SrMo2Si2C [P4/mmm, No. 123] / DFT-PBEsol / density of states N(E) averaged over approximately E_F ± 0.4 eV 0.467 states/eV per atom
CaSc2Pt3 [P4/mmm, No. 123], substitutional Co impurity at the Pt site (Co_Pt) (14-fold site), 1/12 substitution / hybrid DFT (HSE06) / density of states N(E) averaged over approximately E_F ± 0.4 eV 0.452 states/eV per atom
Zr3NiO [Cmcm, No. 63], substitutional Si impurity at the Ni site (Si_Ni), 1/6 substitution / hybrid DFT (HSE06) / density of states N(E) averaged over approximately E_F ± 0.4 eV 0.491 states/eV per atom
TaZn3 [P63/mmc, No. 194] / optB86b-vdW / density of states N(E) averaged over approximately E_F ± 0.4 eV 0.372 states/eV per atom